According to MACE-MPA-0 (machine-learned potential), InBaO₃ in Pm-3m has an E_form of -1.91 eV atom⁻¹.
At the rSCAN level, CoGaGe in P4/nmm (remark: doubtful: it includes the strain energy of another functional's geometry) shows an E_form of -0.16 eV atom⁻¹.